Formula  Symmetry  Theory  Energy of formation [eV/atom]
Al3Pd2Y  P6/mmm  RPA@r2SCAN  -0.9